Simulation summary

A surface F atom (bonded to Al; level with the adsorbate-free surface's top heavy atom; one of 3 alike) beside intact adsorbed ZrCl4 on F/AlN(0001) at θ = 0.75 F per surface Al (at a coverage of 1.00/nm²) was studied in r²SCAN+rVV10 (remark: the slab has an unscreened polarization field; a bond of the surface opens), where its internuclear distance of the fluorine-aluminum bond equals 1.65 Å.